DFT results

[PET-OMat-S (machine-learned potential)] Pt2Te2Se5S3 (P1) (remark: doubtful: it includes the strain energy of another functional's geometry): enthalpy of mixing ΔH_mix from the C2/m end members PtTeSe4 and PtTeS4 = 1.993 meV per atom
[optB88-vdW] PtTeSe3S (P1) (remark: doubtful: it includes the strain energy of another functional's geometry): enthalpy of mixing ΔH_mix from the C2/m end members PtTeSe4 and PtTeS4 = 1.567 meV per atom